Crystal, Space group, Case, Functional, Computed largest energy gap near the Fermi level [eV], Computed energy of the lowest unoccupied state relative to the highest occupied state [eV]
Ga₄CdO₇, C2/c, -, GW (G0W0@r2SCAN), 3.981, 3.981
ZnSn₇O₈, Amm2, "V_{Sn}⁰ (site 5 of 5), calculated in a cell of 32 atoms", HISS, 1.399, 0.258